DFT results

MgC2O4 (P21/c), neutral Cu interstitial, supercell size: 28 atoms, reference: pure elements by AM05 (remark: doubtful: it includes the strain energy of another functional's geometry) -> defect formation energy 3.55 eV
AgAuS (P21/m), neutral Au vacancy, 36-atom cell, from the pure elements by SevenNet-l3i5+D3(BJ) (machine-learned potential) -> defect formation energy 0.38 eV
Ta3Nb2C2N3 (P3m1), neutral N vacancy (next to 6 Ta), 40-atom cell, from the pure elements by PBEsol -> defect formation energy 3.72 eV
In7PAs4Sb2 (R3m), neutral In vacancy (site 1 of 7), 42-atom cell, from the pure elements by r2SCAN -> defect formation energy 3.83 eV